Calculated properties

Compound & Space group & Case & Method & Result \\
\hline
GeTiSe4 & Cmmm & - & rSCAN & electronic DOS in a window of about ±0.2 eV centered on the Fermi energy 0.353 states/eV per atom \\
VHfCN & I-4m2 & - & rev-vdW-DF2 & electronic DOS in a window of about ±0.2 eV centered on the Fermi energy 0.441 states/eV per atom \\
PdCd3 & Pm-3m & - & PBEsol & electronic DOS in a window of about ±0.2 eV centered on the Fermi energy 0.304 states/eV per atom; Fermi-surface average of vF 11.99 10⁵ m/s \\
1T-PtSe2 & - & -1% isotropic strain within the (0001) plane & LDA & electronic DOS in a window of about ±0.2 eV centered on the Fermi energy 0.254 states/eV per atom; Fermi-surface average of vF 4.749 10⁵ m/s \\